First-principles data

| crystal | space group | system | method | remark | ΔEf [eV] |
|---|---|---|---|---|---|
| W4S5Se3 | Cm | neutral W vacancy (site 1 of 4), 24-atom cell, chemical potentials of the pure elements | MACE-MPA-0+D3(BJ) (machine-learned potential) | - | 4.04 |
| Cu2Cd5 | P63/mmc | neutral Cu vacancy (12-fold site), 28-site supercell, μ_Cd at the Cd-rich limit | PET-OMAD-S (machine-learned potential) | - | 0.44 |
| Ga7P4As2Sb | P1 | neutral Cu interstitial defect, 28-atom cell, chemical potentials of the pure elements | PBEsol | - | 1.85 |
| NaKCl2 | P4/mmm | neutral K self-interstitial, 32-atom cell, chemical potentials of the pure elements | PET-OMat-S+D3(BJ) (machine-learned potential) | - | 0.52 |
| WC-type TaAs | - | neutral B interstitial defect, 36-site supercell, μ_As at the As-rich limit | SCAN | doubtful: it includes the strain energy of another functional's geometry | 2.33 |
| Si3Ge2Sn | P3m1 | neutral Si vacancy (next to 3 Si and 1 Sn), 24-atom cell, chemical potentials of the pure elements | PBEsol | - | 1.13 |
| laitakarite (Bi4Se3) | R-3m | neutral Bi-on-Se antisite (6-fold site), 28-atom cell, Se-rich | PBE+D3 | doubtful: it includes the strain energy of another functional's geometry | 1.92 |
| Pb2ZrTiO6 | Pm | neutral O vacancy (next to 2 Ti), 30-atom cell, chemical potentials of the pure elements | PBE | doubtful: it includes the strain energy of another functional's geometry | 4.43 |